Calculated properties

Within LDA, anatase TiO2 with 1 Ba for Ti and 2 F for O in 8 formula units (lowest arrangement found, stress-free, space group P-42m, the ideal anatase cell's axes a ≤ b) (remark: the same calculation in r2SCAN+rVV10 missed its lab check) is found to have an a-axis soft-mode frequency of 65 1/cm, a soft-mode frequency along the b axis of 65 1/cm, a c-axis soft-mode frequency of 248 1/cm, an a-axis soft-mode contribution normalized to the a-axis ionic dielectric constant of 0.11, a proportion of the ionic dielectric response along b arising from the soft phonon of 0.11 and a soft-mode fraction of the ionic dielectric constant along c of 0.11. Within GGA-PBEsol, a (110) SrTiO$_{3}$/LaScO$_{3}$ perovskite SL (alternating slabs 1 and 1 cation planes thick, cell and ions relaxed without stress, sp. gr. P21, pseudocubic axes ordered a ≤ b) (remark: the same calculation in r2SCAN+rVV10 missed its lab check; the cell is polar, so this may be a frozen ferroelectric's response; omits the quantum motion that keeps real SrTiO3 non-polar) is found to have an a-axis soft-mode frequency of 93 1/cm, a soft-mode frequency along the b axis of 147 1/cm, a c-axis soft-mode frequency of 141 1/cm, an a-axis soft-mode contribution normalized to the a-axis ionic dielectric constant of 0.21, a proportion of the ionic dielectric response along b arising from the soft phonon of 0.30 and a soft-mode fraction of the ionic dielectric constant along c of 0.42.